Simulation summary

When F6 In1 Rb2 Tl1 [Fm-3m, #225] is calculated with r²SCAN, the average volume per atom is 20.4 A^3/atom.
We ran r²SCAN on Ag3 Ba3 Mg1 [C2/m, #12] and found that its average volume per atom is 34.4 A^3/atom.
We ran r²SCAN on TbAl [Pbcm] and found that its average volume per atom is 23.4 A^3/atom.
We ran r2SCAN+U on Co4 Ni3 O12 Y1 [Im-3, #204] and found that its average volume per atom is 9.0 A^3/atom.
When Hf4 In3 N3 Sc2 [C2/c, #15] is calculated with r²SCAN, the average volume per atom is 16.9 A^3/atom.
When Pd1 Ta1 Zn2 [P4/mmm, #123] is calculated with r²SCAN, the average volume per atom is 14.8 A^3/atom.
When As2 Mn1 Sr2 [Cmc2_1, #36] is calculated with r2SCAN+rVV10, the average volume per atom is 27.5 A^3/atom.
We ran r²SCAN on Al2 Ta3 [P4_132, #213] and found that its average volume per atom is 16.7 A^3/atom.
When Al1 O7 Rb1 Se2 [R-3m, #166] is calculated with r²SCAN, the average volume per atom is 15.2 A^3/atom.
We ran r²SCAN on La2 Rh3 Zn1 [R-3m, #166] and found that its average volume per atom is 18.9 A^3/atom.
When Cs2 Pa1 S3 [Cmcm, #63] is calculated with r2SCAN+rVV10, the average volume per atom is 37.0 A^3/atom.
We ran r²SCAN on As1 Co1 V1 [Pnma, #62] and found that its average volume per atom is 12.9 A^3/atom.
When molybdenum triboride [R-3m, #166] is calculated with r²SCAN, the average volume per atom is 9.1 A^3/atom.
When F4 Ga1 H1 [C2/c, #15] is calculated with r2SCAN+rVV10, the average volume per atom is 10.2 A^3/atom.
When Br4 Hg2 Pa1 [C2/m, #12] is calculated with r2SCAN+rVV10, the average volume per atom is 35.1 A^3/atom.
When Ga4 I5 Na1 [I4/m, #87] is calculated with r2SCAN+rVV10, the average volume per atom is 34.2 A^3/atom.